Relaxed structures from a DFT study of an Al vacancy near the interface of pseudomorphic Al0.25Ga0.75N on GaN(0001)

They can include metastable forms and reference structures, such as a clean host or a free molecule. Learned potentials proposed many of the starting structures, and made any amorphous part.

A periodic cell (Al19Ga140N160, charge +3), relaxed in r2SCAN:
319
Lattice="12.7344 0 0 0 11.0283 0 0 0 25.7721" pbc="T T T"
N 3.178 1.846 0.668
N 9.54 1.846 0.667
N 12.726 1.847 0.72
N 6.359 1.851 0.712
N 1.583 4.601 0.719
N 4.772 4.601 0.713
N 7.947 4.601 0.712
N 11.134 4.602 0.719
N 3.177 7.362 0.72
N 6.359 7.361 0.672
N 9.541 7.363 0.718
N 12.726 7.36 0.674
N 1.586 10.116 0.721
N 4.766 10.12 0.717
N 7.952 10.12 0.714
N 11.132 10.116 0.718
Ga 11.128 0.93 1.35
Ga 3.177 3.676 1.35
Ga 9.541 3.677 1.349
Ga 7.945 6.444 1.35
Ga 6.359 9.194 1.35
Ga 1.591 0.93 1.35
Ga 4.763 0.932 1.352
Ga 7.955 0.932 1.351
Ga 6.359 3.684 1.364
Ga 12.727 3.683 1.362
Ga 1.579 6.444 1.351
Ga 4.773 6.443 1.351
Ga 11.14 6.444 1.351
Ga 3.177 9.198 1.363
Ga 9.542 9.2 1.361
Ga 12.726 9.191 1.352
N 1.591 0.924 3.301
N 4.77 0.924 3.302
N 7.954 0.924 3.301
N 11.135 0.924 3.3
N 3.18 3.677 3.3
N 6.362 3.679 3.309
N 9.545 3.677 3.3
N 12.73 3.68 3.307
N 1.586 6.438 3.3
N 4.773 6.436 3.3
N 7.952 6.437 3.299
N 11.14 6.438 3.3
N 3.181 9.194 3.309
N 6.362 9.193 3.3
N 9.545 9.194 3.307
N 12.73 9.192 3.301
Ga 3.18 1.841 3.943
Ga 6.363 1.84 3.941
Ga 9.546 1.841 3.941
Ga 12.731 1.841 3.936
Ga 1.589 4.599 3.937
Ga 4.771 4.598 3.939
Ga 7.955 4.599 3.938
Ga 11.138 4.599 3.935
Ga 3.179 7.354 3.937
Ga 6.363 7.355 3.939
Ga 9.546 7.354 3.935
Ga 12.731 7.355 3.941
Ga 1.587 10.113 3.937
Ga 4.772 10.114 3.94
Ga 7.953 10.113 3.938
Ga 11.139 10.113 3.935
N 0.001 1.837 5.892
N 3.184 1.837 5.9
N 6.366 1.837 5.901
N 9.549 1.836 5.897
N 1.593 4.595 5.893
N 4.775 4.594 5.897
N 7.957 4.594 5.896
N 11.143 4.594 5.891
N 0.001 7.35 5.895
N 3.183 7.35 5.894
N 6.365 7.351 5.894
N 9.55 7.35 5.891
N 1.591 10.108 5.894
N 4.774 10.11 5.899
N 7.957 10.109 5.896
N 11.143 10.108 5.891
Ga 1.59 0.916 6.521
Ga 4.775 0.917 6.528
Ga 7.958 0.917 6.525
Ga 11.145 0.916 6.517
Ga 0.001 3.675 6.521
Ga 3.182 3.676 6.522
Ga 6.367 3.675 6.526
Ga 9.552 3.676 6.517
Ga 1.592 6.431 6.524
Ga 4.774 6.433 6.522
Ga 7.958 6.434 6.52
Ga 11.143 6.432 6.519
Ga 0 9.188 6.521
Ga 3.181 9.186 6.523
Ga 6.366 9.187 6.521
Ga 9.552 9.188 6.518
N 1.595 0.912 8.485
N 4.778 0.913 8.501
N 7.959 0.913 8.495
N 11.149 0.913 8.478
N 0.006 3.671 8.485
N 3.186 3.672 8.486
N 6.37 3.67 8.498
N 9.557 3.673 8.478
N 1.597 6.427 8.488
N 4.777 6.427 8.484
N 7.96 6.432 8.481
N 11.146 6.429 8.478
N 0.004 9.184 8.482
N 3.184 9.18 8.489
N 6.368 9.18 8.486
N 9.555 9.184 8.481
Ga 0.004 1.833 9.103
Ga 3.179 1.837 9.101
Ga 6.371 1.832 9.108
Ga 9.563 1.836 9.09
Ga 1.596 4.591 9.112
Ga 4.772 4.594 9.103
Ga 7.972 4.596 9.097
Ga 11.149 4.593 9.102
Ga 0.003 7.346 9.104
Ga 3.187 7.341 9.114
Ga 6.367 7.341 9.109
Ga 9.557 7.344 9.103
Ga 1.592 10.102 9.107
Ga 4.777 10.094 9.101
Ga 7.962 10.093 9.096
Ga 11.149 10.104 9.102
N 0.008 1.829 11.071
N 3.18 1.837 11.078
N 6.374 1.828 11.124
N 9.569 1.833 11.057
N 1.608 4.585 11.084
N 4.775 4.59 11.078
N 7.98 4.597 11.063
N 11.153 4.59 11.066
N 0.008 7.343 11.067
N 3.195 7.331 11.089
N 6.365 7.335 11.078
N 9.561 7.34 11.067
N 1.597 10.099 11.076
N 4.779 10.089 11.078
N 7.963 10.085 11.07
N 11.152 10.102 11.069
Ga 4.746 0.891 11.643
Ga 8.006 0.888 11.633
Ga 6.385 3.714 11.644
Ga 1.589 0.906 11.694
Ga 11.156 0.908 11.688
Ga 0.007 3.669 11.683
Ga 3.193 3.673 11.711
Ga 9.568 3.672 11.69
Ga 1.592 6.425 11.7
Ga 4.782 6.416 11.722
Ga 7.97 6.433 11.701
Ga 11.152 6.424 11.696
Ga 0.004 9.176 11.694
Ga 3.179 9.168 11.689
Ga 6.372 9.166 11.693
Ga 9.568 9.172 11.68
N 9.571 3.627 13.647
N 0.018 3.668 13.641
N 6.402 3.679 13.647
N 9.561 9.182 13.64
N 1.633 0.921 13.669
N 4.744 0.916 13.686
N 8.014 0.911 13.668
N 11.122 0.926 13.661
N 3.216 3.634 13.71
N 1.569 6.44 13.674
N 4.821 6.393 13.726
N 7.934 6.45 13.657
N 11.181 6.442 13.665
N 0.005 9.144 13.667
N 6.369 9.135 13.676
N 3.192 9.164 13.655
Ga 6.386 1.827 13.848
Al 9.578 1.846 14.235
Ga 7.968 10.073 14.245
Ga 0.007 1.833 14.253
Al 3.174 1.83 14.253
Ga 4.829 4.535 14.318
Ga 1.598 4.591 14.267
Ga 8.007 4.601 14.321
Ga 11.154 4.589 14.27
Al 0.004 7.342 14.261
Ga 3.191 7.319 14.281
Al 6.382 7.325 14.273
Ga 9.559 7.337 14.27
Ga 1.592 10.09 14.266
Ga 4.78 10.073 14.256
Ga 11.152 10.101 14.265
N 9.574 1.856 16.143
N 3.15 1.834 16.161
N 0.005 1.881 16.224
N 1.569 4.577 16.236
N 8.05 4.648 16.195
N 11.205 4.575 16.232
N 0.008 7.348 16.163
N 6.37 7.348 16.179
N 9.569 7.407 16.232
N 1.626 10.072 16.236
N 4.743 10.066 16.232
N 7.984 10.08 16.223
N 11.116 10.104 16.235
N 3.206 7.335 16.251
N 4.887 4.465 16.429
Ga 1.529 0.886 16.848
Ga 11.183 0.923 16.84
Ga 9.535 3.718 16.811
Al 12.728 3.681 16.834
Ga 7.975 6.407 16.811
Ga 11.149 6.43 16.826
Al 3.153 9.132 16.84
Al 9.586 9.164 16.83
Ga 12.726 9.168 16.842
Ga 4.453 0.75 16.941
Ga 8.278 0.77 16.917
Ga 3.078 3.627 16.902
Ga 1.574 6.432 16.853
Ga 4.817 6.462 16.907
Ga 6.372 9.165 16.862
N 5.751 3.542 17.063
N 5.919 3.612 18.328
N 12.713 3.678 18.726
N 3.162 9.204 18.725
N 9.533 9.226 18.72
N 1.6 0.942 18.796
N 4.695 0.924 18.796
N 7.97 0.97 18.765
N 11.086 0.957 18.79
N 3.106 3.641 18.823
N 9.54 3.649 18.787
N 1.538 6.463 18.806
N 4.781 6.508 18.834
N 7.909 6.486 18.79
N 11.159 6.466 18.793
N 6.355 9.166 18.805
N 12.716 9.165 18.797
Ga 6.326 1.818 19.335
Al 3.124 1.851 19.449
Al 9.555 1.87 19.427
Ga 12.713 1.856 19.428
Ga 1.522 4.618 19.441
Ga 11.169 4.616 19.416
Ga 4.627 4.691 19.425
Ga 3.135 7.392 19.44
Al 6.355 7.372 19.439
Ga 9.566 7.407 19.414
Al 12.714 7.37 19.415
Ga 1.571 10.112 19.425
Ga 4.746 10.069 19.447
Ga 7.947 10.093 19.437
Ga 11.131 10.126 19.42
Ga 8.181 4.757 19.473
N 3.163 1.85 21.305
N 6.348 1.918 21.268
N 9.535 1.852 21.291
N 4.792 4.592 21.332
N 7.908 4.595 21.337
N 6.354 7.374 21.307
N 12.717 7.366 21.295
N 12.718 1.889 21.368
N 1.538 4.592 21.377
N 11.158 4.59 21.361
N 3.165 7.408 21.376
N 9.535 7.41 21.359
N 1.61 10.103 21.367
N 4.728 10.107 21.372
N 7.974 10.116 21.363
N 11.095 10.106 21.362
Ga 1.575 0.929 21.999
Ga 4.752 0.944 21.975
Ga 7.947 0.95 21.971
Ga 11.124 0.93 21.992
Ga 3.157 3.681 21.994
Al 6.344 3.696 21.957
Ga 9.553 3.671 21.999
Al 12.717 3.687 21.996
Ga 1.563 6.455 21.999
Ga 4.766 6.463 21.993
Ga 7.936 6.479 22.002
Ga 11.137 6.455 21.99
Al 3.162 9.206 21.999
Ga 6.353 9.203 22.002
Al 9.541 9.211 21.989
Ga 12.719 9.193 21.99
N 6.356 3.688 23.835
N 1.614 0.951 23.935
N 4.737 0.957 23.912
N 7.973 0.958 23.909
N 11.093 0.951 23.93
N 3.174 3.65 23.927
N 9.536 3.649 23.927
N 12.72 3.687 23.873
N 1.545 6.466 23.937
N 4.799 6.463 23.928
N 7.913 6.463 23.93
N 11.164 6.466 23.93
N 3.173 9.204 23.875
N 6.356 9.164 23.934
N 9.536 9.204 23.866
N 12.722 9.162 23.932
Ga 6.355 1.86 24.546
Ga 4.77 4.603 24.546
Ga 7.939 4.602 24.546
Ga 4.76 10.123 24.549
Ga 7.952 10.123 24.547
Al 3.174 1.85 24.551
Al 9.536 1.848 24.552
Ga 12.721 1.854 24.553
Ga 1.575 4.605 24.552
Ga 11.136 4.607 24.552
Ga 3.171 7.369 24.553
Al 6.354 7.364 24.558
Ga 9.542 7.371 24.552
Al 12.722 7.365 24.558
Ga 1.583 10.117 24.554
Ga 11.127 10.118 24.55

A periodic cell (Al19Ga140N160, charge +1), relaxed in r2SCAN:
319
Lattice="12.7344 0 0 0 11.0283 0 0 0 25.7721" pbc="T T T"
N 3.184 1.85 0.657
N 6.366 1.853 0.705
N 9.547 1.85 0.656
N 12.733 1.851 0.708
N 1.59 4.604 0.708
N 4.777 4.605 0.706
N 7.955 4.605 0.706
N 11.141 4.604 0.707
N 3.183 7.366 0.709
N 6.366 7.365 0.66
N 9.548 7.366 0.709
N 12.733 7.363 0.668
N 1.592 10.121 0.71
N 4.772 10.124 0.706
N 7.959 10.124 0.706
N 11.139 10.121 0.71
Ga 1.597 0.934 1.337
Ga 4.769 0.935 1.338
Ga 7.962 0.935 1.338
Ga 11.134 0.934 1.337
Ga 3.183 3.68 1.337
Ga 9.548 3.68 1.337
Ga 12.733 3.687 1.349
Ga 1.586 6.446 1.339
Ga 4.78 6.447 1.338
Ga 7.951 6.447 1.337
Ga 11.145 6.446 1.339
Ga 3.183 9.202 1.35
Ga 6.365 9.197 1.336
Ga 9.548 9.202 1.349
Ga 12.733 9.196 1.34
Ga 6.365 3.688 1.351
N 1.593 0.924 3.294
N 4.772 0.924 3.295
N 7.959 0.924 3.294
N 11.139 0.924 3.294
N 3.182 3.677 3.294
N 6.366 3.679 3.302
N 9.549 3.677 3.294
N 12.733 3.679 3.302
N 1.589 6.437 3.296
N 4.776 6.437 3.294
N 7.955 6.437 3.294
N 11.142 6.437 3.296
N 3.183 9.193 3.302
N 6.366 9.191 3.293
N 9.549 9.193 3.302
N 12.733 9.191 3.296
Ga 3.182 1.841 3.938
Ga 6.366 1.84 3.935
Ga 9.549 1.841 3.938
Ga 12.733 1.84 3.935
Ga 1.591 4.597 3.936
Ga 4.773 4.598 3.935
Ga 7.959 4.598 3.935
Ga 11.14 4.597 3.935
Ga 3.183 7.353 3.935
Ga 6.366 7.354 3.938
Ga 9.549 7.353 3.935
Ga 12.733 7.354 3.938
Ga 1.59 10.113 3.934
Ga 4.775 10.112 3.934
Ga 7.956 10.112 3.934
Ga 11.141 10.113 3.934
N -0.001 1.833 5.894
N 3.182 1.833 5.895
N 6.366 1.832 5.894
N 9.55 1.833 5.895
N 1.592 4.589 5.895
N 4.774 4.589 5.894
N 7.958 4.589 5.894
N 11.141 4.589 5.895
N -0.001 7.345 5.896
N 3.183 7.344 5.894
N 6.366 7.345 5.895
N 9.549 7.344 5.894
N 1.591 10.105 5.893
N 4.775 10.103 5.893
N 7.957 10.103 5.893
N 11.141 10.105 5.893
Ga 1.591 0.913 6.53
Ga 4.773 0.912 6.528
Ga 7.958 0.912 6.528
Ga 11.141 0.913 6.53
Ga 3.183 3.671 6.533
Ga 6.366 3.67 6.53
Ga 9.549 3.671 6.533
Ga 12.733 3.67 6.532
Ga 1.591 6.426 6.531
Ga 4.774 6.424 6.532
Ga 7.957 6.425 6.532
Ga 11.14 6.426 6.531
Ga 3.182 9.182 6.528
Ga 6.366 9.182 6.529
Ga 9.55 9.182 6.528
Ga 12.733 9.184 6.527
N 1.592 0.907 8.491
N 4.772 0.904 8.488
N 7.959 0.904 8.488
N 11.14 0.908 8.491
N -0.001 3.664 8.496
N 3.185 3.664 8.495
N 6.366 3.66 8.493
N 9.547 3.664 8.494
N 1.592 6.417 8.492
N 4.776 6.413 8.493
N 7.956 6.413 8.493
N 11.14 6.417 8.492
N -0.001 9.177 8.486
N 3.182 9.172 8.49
N 6.366 9.171 8.489
N 9.55 9.172 8.49
Ga -0.001 1.824 9.125
Ga 3.184 1.826 9.126
Ga 6.366 1.819 9.118
Ga 9.549 1.826 9.125
Ga 1.594 4.58 9.13
Ga 4.778 4.577 9.133
Ga 7.955 4.577 9.133
Ga 11.138 4.58 9.13
Ga -0.001 7.337 9.119
Ga 3.185 7.332 9.125
Ga 6.366 7.332 9.125
Ga 9.547 7.332 9.125
Ga 1.59 10.095 9.12
Ga 4.774 10.093 9.117
Ga 7.958 10.093 9.117
Ga 11.142 10.096 9.119
N -0.001 1.818 11.088
N 3.187 1.823 11.09
N 6.366 1.804 11.079
N 9.545 1.823 11.09
N 1.6 4.572 11.097
N 4.787 4.564 11.103
N 7.946 4.564 11.103
N 11.133 4.572 11.096
N -0.001 7.331 11.078
N 3.191 7.318 11.09
N 6.366 7.32 11.089
N 9.542 7.319 11.089
N 1.59 10.091 11.081
N 4.776 10.085 11.078
N 7.957 10.085 11.078
N 11.142 10.091 11.081
Ga 1.594 0.901 11.716
Ga 4.777 0.892 11.713
Ga 7.955 0.892 11.713
Ga 11.138 0.901 11.716
Ga 6.367 3.622 11.732
Ga -0.001 3.658 11.714
Ga 3.194 3.659 11.737
Ga 9.539 3.659 11.736
Ga 1.589 6.413 11.72
Ga 4.78 6.399 11.734
Ga 7.953 6.4 11.734
Ga 11.143 6.414 11.72
Ga -0.001 9.169 11.712
Ga 3.182 9.163 11.698
Ga 6.366 9.162 11.705
Ga 9.551 9.163 11.698
N 3.178 9.15 13.649
N 9.554 9.151 13.648
N 1.628 0.923 13.683
N 4.743 0.892 13.679
N 7.989 0.892 13.679
N 11.104 0.923 13.683
N 3.217 3.632 13.722
N 6.366 3.56 13.715
N 9.515 3.633 13.722
N -0.001 3.663 13.67
N 1.56 6.428 13.684
N 4.817 6.393 13.716
N 7.916 6.394 13.716
N 11.172 6.428 13.684
N 6.366 9.119 13.663
N 12.733 9.136 13.676
Ga -0.001 1.82 14.289
Al 3.196 1.817 14.273
Al 9.536 1.817 14.273
Ga 4.842 4.54 14.345
Ga 7.891 4.54 14.345
Ga 1.603 4.577 14.3
Ga 11.13 4.577 14.3
Al -0.001 7.333 14.28
Ga 3.185 7.316 14.294
Al 6.366 7.332 14.285
Ga 9.547 7.317 14.294
Ga 1.593 10.088 14.282
Ga 4.768 10.06 14.274
Ga 7.963 10.061 14.274
Ga 11.139 10.088 14.282
Ga 6.366 1.721 14.395
N 3.25 1.834 16.166
N 9.482 1.834 16.166
N 12.733 1.867 16.246
N 0 7.335 16.176
N 6.366 7.387 16.172
N 1.625 10.085 16.239
N 4.737 10.058 16.226
N 7.995 10.058 16.227
N 11.106 10.086 16.239
N 1.616 4.556 16.261
N 11.116 4.557 16.261
N 3.198 7.361 16.253
N 9.535 7.361 16.253
N 5.065 4.574 16.392
N 7.667 4.574 16.392
Ga 1.617 0.918 16.842
Ga 4.871 0.9 16.763
Ga 7.862 0.9 16.763
Ga 11.115 0.918 16.842
Al 12.733 3.67 16.844
Al 3.179 9.183 16.843
Ga 6.366 9.198 16.844
Al 9.552 9.183 16.843
Ga 12.733 9.181 16.847
Ga 3.259 3.637 16.876
Ga 9.473 3.637 16.876
N 6.366 3.875 16.923
Ga 1.592 6.428 16.859
Ga 11.14 6.428 16.859
Ga 4.823 6.489 16.889
Ga 7.91 6.489 16.889
N 6.366 3.831 18.478
N 4.763 0.984 18.728
N 7.968 0.984 18.728
N 12.733 3.698 18.729
N 3.183 9.225 18.73
N 9.548 9.225 18.73
N 1.631 0.964 18.791
N 11.101 0.964 18.791
N 3.197 3.668 18.805
N 9.535 3.668 18.804
N 1.56 6.474 18.809
N 4.806 6.523 18.824
N 7.925 6.523 18.824
N 11.172 6.474 18.808
N 6.365 9.193 18.796
N 12.732 9.173 18.801
Ga 6.365 1.909 19.301
Al 3.193 1.86 19.384
Al 9.538 1.861 19.384
Ga 12.733 1.865 19.402
Ga 1.581 4.615 19.41
Ga 11.15 4.615 19.41
Ga 4.766 4.668 19.367
Ga 7.965 4.668 19.367
Ga 3.17 7.403 19.424
Al 6.365 7.41 19.434
Ga 9.562 7.403 19.423
Al 12.733 7.374 19.412
Ga 1.594 10.132 19.408
Ga 4.772 10.146 19.391
Ga 7.958 10.146 19.391
Ga 11.137 10.132 19.408
N 3.186 1.861 21.269
N 6.365 1.938 21.275
N 9.544 1.861 21.268
N 4.819 4.605 21.317
N 7.911 4.605 21.317
N 6.365 7.392 21.307
N 12.733 7.375 21.296
N 4.742 10.13 21.345
N 7.989 10.13 21.345
N 12.733 1.898 21.355
N 1.559 4.598 21.36
N 11.171 4.598 21.359
N 3.18 7.42 21.37
N 9.55 7.42 21.37
N 1.622 10.115 21.36
N 11.108 10.115 21.36
Ga 4.776 0.963 21.944
Ga 7.955 0.963 21.943
Ga 1.599 0.947 21.965
Ga 11.132 0.947 21.965
Ga 3.188 3.691 21.952
Al 6.365 3.711 21.953
Ga 9.542 3.691 21.951
Al 12.732 3.696 21.97
Ga 1.582 6.46 21.976
Ga 4.781 6.467 21.968
Ga 7.95 6.467 21.967
Ga 11.148 6.461 21.976
Al 3.184 9.223 21.971
Ga 6.365 9.224 21.971
Al 9.547 9.223 21.97
Ga 12.732 9.206 21.974
N 6.365 3.697 23.841
N 1.627 0.96 23.918
N 4.746 0.966 23.9
N 7.984 0.966 23.9
N 11.103 0.96 23.918
N 3.187 3.656 23.907
N 9.543 3.657 23.906
N 12.732 3.695 23.858
N 1.556 6.472 23.927
N 4.808 6.47 23.918
N 7.922 6.47 23.917
N 11.175 6.472 23.926
N 3.185 9.213 23.86
N 6.365 9.174 23.92
N 9.545 9.213 23.859
N 12.732 9.17 23.926
Al 3.186 1.858 24.53
Ga 6.365 1.866 24.527
Al 9.545 1.859 24.529
Ga 12.733 1.861 24.529
Ga 1.588 4.61 24.528
Ga 4.778 4.611 24.528
Ga 7.952 4.611 24.528
Ga 11.142 4.61 24.528
Ga 3.183 7.377 24.531
Al 6.365 7.372 24.535
Ga 9.548 7.377 24.53
Al 12.733 7.37 24.543
Ga 1.595 10.127 24.532
Ga 4.771 10.133 24.527
Ga 7.96 10.133 24.527
Ga 11.136 10.127 24.531

A periodic cell (Al19Ga140N160, charge +1), relaxed in r2SCAN:
319
Lattice="12.7344 0 0 0 11.0283 0 0 0 25.7721" pbc="T T T"
N 0.004 1.829 0.712
N 3.188 1.828 0.662
N 6.37 1.829 0.709
N 9.553 1.827 0.664
N 1.595 4.582 0.706
N 4.782 4.581 0.706
N 7.959 4.581 0.706
N 11.146 4.581 0.707
N 0.004 7.34 0.664
N 3.189 7.341 0.706
N 6.369 7.337 0.659
N 9.551 7.34 0.708
N 1.597 10.097 0.711
N 4.777 10.097 0.709
N 7.962 10.096 0.712
N 11.143 10.096 0.715
Ga 1.601 0.912 1.341
Ga 4.773 0.911 1.341
Ga 7.967 0.911 1.341
Ga 11.14 0.912 1.341
Ga 3.187 3.659 1.341
Ga 9.553 3.659 1.341
Ga 1.59 6.425 1.339
Ga 4.784 6.424 1.341
Ga 7.955 6.424 1.341
Ga 11.149 6.425 1.339
Ga 0.003 9.173 1.342
Ga 6.369 9.171 1.34
Ga 0.003 3.666 1.351
Ga 6.37 3.664 1.354
Ga 3.187 9.178 1.352
Ga 9.552 9.177 1.353
N 1.594 0.918 3.296
N 4.773 0.918 3.295
N 7.959 0.918 3.296
N 11.139 0.918 3.296
N -0.001 3.674 3.302
N 3.184 3.672 3.295
N 6.366 3.673 3.303
N 9.549 3.672 3.295
N 1.59 6.432 3.294
N 4.777 6.431 3.295
N 7.955 6.431 3.295
N 11.143 6.432 3.294
N 0 9.186 3.296
N 3.184 9.188 3.302
N 6.366 9.185 3.295
N 9.549 9.187 3.303
Ga -0.001 1.836 3.936
Ga 3.184 1.836 3.94
Ga 6.366 1.835 3.938
Ga 9.549 1.837 3.941
Ga 1.592 4.594 3.935
Ga 4.774 4.594 3.937
Ga 7.959 4.594 3.938
Ga 11.14 4.594 3.935
Ga 3.183 7.35 3.936
Ga 9.549 7.349 3.936
Ga -0.001 7.35 3.937
Ga 6.366 7.351 3.941
Ga 1.591 10.108 3.936
Ga 4.776 10.108 3.937
Ga 7.956 10.108 3.937
Ga 11.142 10.108 3.936
N 3.182 1.845 5.896
N 6.363 1.845 5.894
N 9.545 1.845 5.896
N 12.731 1.844 5.892
N 1.589 4.601 5.892
N 4.771 4.602 5.893
N 7.954 4.602 5.893
N 11.136 4.601 5.892
N 3.18 7.36 5.892
N 6.363 7.36 5.896
N 9.545 7.359 5.893
N 12.73 7.359 5.891
N 1.589 10.117 5.892
N 4.773 10.118 5.894
N 7.953 10.118 5.894
N 11.137 10.117 5.892
Ga 1.589 0.928 6.53
Ga 4.773 0.928 6.535
Ga 7.952 0.928 6.534
Ga 11.137 0.927 6.53
Ga 3.18 3.684 6.531
Ga 6.363 3.684 6.532
Ga 9.544 3.683 6.533
Ga 12.729 3.684 6.527
Ga 1.588 6.441 6.527
Ga 4.771 6.441 6.53
Ga 7.954 6.439 6.532
Ga 11.137 6.441 6.527
Ga 3.181 9.2 6.53
Ga 6.363 9.2 6.534
Ga 9.544 9.199 6.53
Ga 12.73 9.199 6.526
N 1.588 0.937 8.489
N 4.772 0.939 8.496
N 7.946 0.938 8.494
N 11.133 0.935 8.488
N 3.178 3.691 8.49
N 6.358 3.692 8.493
N 9.538 3.691 8.492
N 12.726 3.692 8.487
N 1.585 6.449 8.484
N 4.768 6.449 8.487
N 7.95 6.446 8.49
N 11.133 6.449 8.482
N 3.18 9.21 8.491
N 6.36 9.209 8.493
N 9.539 9.209 8.491
N 12.727 9.208 8.483
Ga 3.179 1.855 9.128
Ga 6.36 1.861 9.138
Ga 9.54 1.853 9.127
Ga 12.726 1.853 9.119
Ga 1.585 4.612 9.118
Ga 4.768 4.613 9.123
Ga 7.948 4.61 9.132
Ga 11.131 4.612 9.118
Ga 3.176 7.37 9.118
Ga 6.359 7.37 9.12
Ga 9.542 7.369 9.12
Ga 12.725 7.369 9.113
Ga 1.583 10.127 9.119
Ga 4.771 10.132 9.129
Ga 7.95 10.132 9.131
Ga 11.135 10.126 9.12
N 3.183 1.864 11.092
N 6.358 1.88 11.109
N 9.534 1.855 11.087
N 12.725 1.856 11.079
N 1.584 4.619 11.078
N 4.761 4.624 11.086
N 7.941 4.616 11.097
N 11.125 4.619 11.075
N 3.172 7.379 11.078
N 6.354 7.379 11.078
N 9.538 7.376 11.078
N 12.72 7.376 11.068
N 1.58 10.136 11.079
N 4.772 10.148 11.095
N 7.944 10.148 11.098
N 11.134 10.133 11.079
Ga 1.585 0.945 11.714
Ga 11.13 0.941 11.715
Ga 4.776 0.955 11.74
Ga 7.94 0.956 11.745
Ga 3.175 3.706 11.717
Ga 6.342 3.72 11.745
Ga 9.538 3.696 11.72
Ga 12.72 3.699 11.694
Ga 1.575 6.46 11.703
Ga 4.762 6.46 11.71
Ga 7.948 6.459 11.716
Ga 11.13 6.457 11.71
Ga 3.175 9.221 11.699
Ga 6.359 9.213 11.72
Ga 9.54 9.216 11.706
Ga 12.724 9.212 11.71
N 12.718 3.698 13.642
N 1.624 0.969 13.681
N 4.766 0.99 13.731
N 7.946 0.993 13.74
N 11.099 0.959 13.679
N 3.167 3.678 13.689
N 9.536 3.656 13.673
N 6.312 3.757 13.733
N 1.543 6.483 13.664
N 4.781 6.493 13.677
N 7.914 6.482 13.668
N 11.157 6.476 13.672
N 3.179 9.236 13.651
N 6.358 9.183 13.687
N 9.534 9.226 13.658
N 12.727 9.183 13.674
Al 3.18 1.875 14.278
Al 9.544 1.865 14.288
Ga 12.726 1.864 14.279
Ga 1.561 4.629 14.272
Ga 7.954 4.63 14.33
Ga 11.126 4.616 14.286
Ga 3.156 7.397 14.271
Al 6.358 7.373 14.266
Ga 9.534 7.377 14.287
Al 12.716 7.379 14.268
Ga 1.582 10.141 14.286
Ga 4.775 10.143 14.289
Ga 7.944 10.141 14.299
Ga 11.133 10.132 14.289
Ga 6.353 1.951 14.359
Ga 4.712 4.67 14.381
N 9.56 1.835 16.186
N 0.009 1.886 16.239
N 3.219 1.901 16.176
N 1.548 4.604 16.229
N 8.073 4.638 16.218
N 11.205 4.585 16.241
N 6.334 7.326 16.162
N 3.16 7.42 16.227
N 9.544 7.413 16.242
N 12.722 7.375 16.162
N 1.631 10.123 16.246
N 11.111 10.104 16.248
N 4.757 10.128 16.253
N 7.97 10.108 16.262
N 6.405 2.045 16.503
Ga 1.603 0.954 16.846
Al 0.011 3.684 16.838
Ga 9.572 3.678 16.831
Ga 3.228 3.778 16.769
Ga 4.726 6.363 16.751
Ga 7.944 6.418 16.823
Ga 11.138 6.442 16.831
Ga 1.566 6.46 16.828
Ga 0.002 9.198 16.844
Al 3.181 9.204 16.839
Al 9.554 9.194 16.844
Ga 4.708 0.917 16.91
Ga 8.041 0.905 16.925
Ga 11.158 0.925 16.852
Ga 6.357 9.164 16.853
N 6.263 3.316 17.091
N 6.371 3.404 18.454
N 3.213 3.622 18.74
N 0.017 3.655 18.73
N 4.821 6.391 18.729
N 3.189 9.159 18.728
N 9.566 9.154 18.735
N 1.642 0.926 18.799
N 4.737 0.882 18.832
N 11.133 0.916 18.808
N 9.569 3.593 18.797
N 1.561 6.434 18.786
N 7.922 6.412 18.788
N 11.182 6.429 18.794
N 0.011 9.137 18.8
N 6.371 9.113 18.804
N 8.047 0.86 18.852
Ga 4.771 4.569 19.345
Ga 6.402 1.682 19.425
Ga 0.016 1.826 19.414
Al 3.19 1.823 19.403
Al 9.585 1.801 19.433
Ga 1.597 4.579 19.388
Ga 8.027 4.579 19.352
Ga 11.172 4.574 19.405
Al 0.004 7.336 19.401
Ga 3.185 7.324 19.383
Al 6.367 7.309 19.38
Ga 9.566 7.327 19.404
Ga 4.768 10.044 19.426
Ga 7.987 10.03 19.433
Ga 1.605 10.088 19.408
Ga 11.149 10.082 19.414
N 3.194 1.819 21.284
N 6.38 1.839 21.348
N 9.566 1.807 21.309
N 4.842 4.53 21.292
N 7.917 4.529 21.297
N 1.577 4.551 21.344
N 0.008 7.329 21.288
N 6.367 7.319 21.268
N 3.199 7.356 21.34
N 0.012 1.852 21.366
N 11.184 4.551 21.358
N 9.553 7.356 21.358
N 1.636 10.067 21.361
N 4.75 10.059 21.37
N 7.998 10.05 21.378
N 11.116 10.063 21.368
Ga 7.951 6.404 21.95
Ga 1.608 0.899 21.974
Ga 4.769 0.892 21.973
Ga 7.986 0.885 21.982
Ga 11.153 0.894 21.983
Ga 3.197 3.644 21.957
Al 6.379 3.636 21.957
Ga 9.561 3.639 21.963
Al 0.013 3.653 21.968
Ga 1.594 6.413 21.962
Ga 4.793 6.402 21.952
Ga 11.158 6.413 21.971
Ga 6.371 9.145 21.977
Ga 0.009 9.158 21.974
Al 3.189 9.158 21.971
Al 9.561 9.157 21.981
N 6.374 3.653 23.842
N 1.636 0.92 23.924
N 4.747 0.918 23.92
N 7.999 0.916 23.927
N 11.116 0.919 23.931
N 3.196 3.619 23.908
N 9.552 3.619 23.913
N 0.009 3.658 23.857
N 1.564 6.433 23.915
N 4.816 6.423 23.904
N 7.927 6.424 23.904
N 11.183 6.434 23.922
N 0.007 9.131 23.925
N 6.371 9.123 23.926
N 3.189 9.165 23.858
N 9.557 9.167 23.867
Ga 0.009 1.825 24.536
Al 3.191 1.821 24.538
Ga 6.373 1.821 24.534
Al 9.557 1.82 24.541
Ga 1.596 4.575 24.529
Ga 4.788 4.571 24.531
Ga 7.959 4.571 24.531
Ga 11.153 4.574 24.53
Al 0.006 7.334 24.54
Ga 3.19 7.333 24.529
Al 6.371 7.325 24.535
Ga 9.554 7.332 24.53
Ga 1.603 10.087 24.535
Ga 4.776 10.084 24.533
Ga 7.968 10.082 24.537
Ga 11.145 10.086 24.539
